* YScPt2 [Fm-3m, No. 225], Sc-site Nb (Nb_Sc), 1 in 8: SCAN+rVV10 (remark: doubtful: it includes the strain energy of another functional's geometry) energy of substitution 2.29 eV